DFT results

amorphous In-Ga oxide (In:Ga = 1:2), Ga atom (bonded to 5 O at 1.83 to 2.11 Å), defect-free, quenched sample 6; LAK on r2SCAN geometries (remark: such values missed their lab check; a learned potential made the glass); ⁷¹Ga QCC (C_Q): -26.2 MHz